With rev-vdW-DF2, we obtain for Ge4S2SeTe (#6) (-2% biaxial strain in the (001) plane) an energy relative to the unstrained cell of 6.036 meV/atom and a mean in-plane stress, positive in tension of -2.055 GPa.
With MACE-MPA-0 (machine-learned potential), we obtain for SnSiO4 (R-3m) (remark: without LO-TO splitting) a highest zone-center phonon frequency of 1123 cm-1.
Calculations on AlTaO4 (Cmc21) (+3% uniaxial strain along [001]) with GGA-PBE yield an energy relative to the unstrained cell of 3.261 meV/atom and a uniaxial stress, positive in tension of 2.772 GPa.
Calculations on Lu2InGaO6 (#187) with GGA-PBE yield a lattice constant a of 3.551 Å, a lattice constant c of 11.98 Å, a density of 8.000 g/cm³ and a mean distance to the nearest neighbour of 2.070 Å.